DFT results

Task: estimate the GGA-PBEsol result for Mn₂N in #194 (+1.2% biaxial strain parallel to (0001)).
Answer: cell volume per atom 8.6 A^3/atom

Task: estimate the SevenNet-l3i5 (machine-learned potential) result for CaPbCdO2Cl2 in Cm.
Answer: cell volume per atom 21.8 A^3/atom

Q: What does PET-OMat-S (machine-learned potential) give for Ge₂IrPdSr in #119?
A: The cell volume per atom is 20.0 A^3/atom.

Q: What does PET-OMat-S (machine-learned potential) give for Hf₃O₈Zr in #10?
A: The cell volume per atom is 12.8 A^3/atom.